DFT results

Task: estimate the MS0 result for Pb substituting for Al in Al4PAsSb2 (I-4) (1 in 16).
Answer: calculated widest gap near the Fermi level 0.673 eV and calculated gap between filled and empty levels 0.000 eV

Q: What does hybrid DFT (HSE06) give for Ge at the In position (GeIn) (next to 6 Cu and 6 In) in CuIn (C2/m) (1 in every 15 substituted)?
A: The substitution energy is 0.5 eV.

Q: What does rVV10 give for a sheet of BiAsSe3 (R3m) (2 layers)?
A: The ionization energy is 5.7 eV.

Q: What does DFT (PBEsol) give for Fe6BSiGe (P-6)?
A: The net magnetic moment is 1.4 μB/atom.